Simulation summary

* Sc₃Se₂S₂ (space group C2/m): derived from ABINIT (r2SCAN) and from the RPA on formation and cohesion (on r2SCAN's orbitals) abs(ΔEf(RPA) − ΔEf(DFT)) 0.059 eV per atom
* Be₅Hf (space group P6/mmm): r2SCAN ΔHf -0.25 eV per atom
* RhNiSr₂ (space group P2₁/m): r2SCAN cell volume per atom 26.6 Å3/atom
* SbP₃O₉ (space group Cc): r2SCAN bulk modulus B0 44 GPa
* matlockite-type SrClF (space group P4/nmm): diffusion Monte Carlo on cohesion (with LDA's fixed nodes, against r2SCAN) diffusion Monte Carlo correction to the cohesive energy 0.02 eV per atom
* (001) Rh₅CaAs₃ surface (space group Cmcm): r2SCAN work function 3.53 eV
* Ni₄CaO₆ (space group Cmcm): r2SCAN net magnetic moment μ 0.00 μB/atom
* cyclodecasulfur (elemental sulfur): diffusion Monte Carlo on cohesion (with LDA's fixed nodes, against r2SCAN+rVV10) diffusion Monte Carlo correction to the cohesive energy -0.24 eV per atom